{"formula": "sulvanite-type copper tantalum sulfide", "xc": "r2SCAN+rVV10", "crystallographic density Dx [g/cm^3]": 5.13, "decomposition energy (negative if stable) [meV/atom]": -39, "E_coh per atom [eV per atom]": 4.83}
{"formula": "LuPt2In", "sg": "Fm-3m", "xc": "r²SCAN", "crystallographic density Dx [g/cm^3]": 15.18, "decomposition energy (negative if stable) [meV/atom]": 40, "E_coh per atom [eV per atom]": 5.54, "Fermi-level density of states [per eV per atom]": 0.40}
{"formula": "KLaSnO4", "sg": "P-421m", "xc": "r²SCAN", "crystallographic density Dx [g/cm^3]": 5.52, "E_coh per atom [eV per atom]": 5.26}
{"formula": "Y2Bi4O9", "sg": "C222", "xc": "r²SCAN", "crystallographic density Dx [g/cm^3]": 7.81, "decomposition energy (negative if stable) [meV/atom]": 57, "E_coh per atom [eV per atom]": 4.97}
{"formula": "Sc2CI2", "sg": "R-3m", "xc": "optB86b-vdW", "crystallographic density Dx [g/cm^3]": 5.16, "decomposition energy (negative if stable) [meV/atom]": 25, "Fermi-level density of states [per eV per atom]": 0.07}
{"formula": "Ca2PdPt", "sg": "Fm-3m", "xc": "GGA-PBE", "crystallographic density Dx [g/cm^3]": 7.34, "decomposition energy (negative if stable) [meV/atom]": 13, "E_coh per atom [eV per atom]": 4.05, "Fermi-level density of states [per eV per atom]": 0.25}
{"formula": "Zr9Pb2C8", "sg": "R-3m", "xc": "r²SCAN", "crystallographic density Dx [g/cm^3]": 7.72, "decomposition energy (negative if stable) [meV/atom]": 38, "E_coh per atom [eV per atom]": 7.08, "Fermi-level density of states [per eV per atom]": 0.30}
{"formula": "U2RhGa8", "sg": "P4/mmm", "xc": "r²SCAN", "crystallographic density Dx [g/cm^3]": 9.26, "decomposition energy (negative if stable) [meV/atom]": -3, "E_coh per atom [eV per atom]": 4.05, "Fermi-level density of states [per eV per atom]": 0.40}